Calculated properties

a-Al3O3N, reaction Al-N + NH3 → Al-NH2 + H-N of one molecule with one Al-N bond, at one 1.88 Å bond picked for a low transition state and for a low product, with the attacked Al bonded to 4 O and 1 N, and the leaving N to 4 Al at angles of 89°, 109° and 110° to the bond, with the molecule beside it, before it reacts / r2SCAN+rVV10 (remark: a learned potential made the glass; other bonds change too) / distance of the departing nitrogen atom from the attacked aluminum atom: 1.89 angstrom / Al–N distance (attacked atom to the molecule's N): 2.85 angstrom / N–H distance (N from the molecule, H the transferred atom): 1.03 angstrom / r(leaving N···transferred H): 3.26 angstrom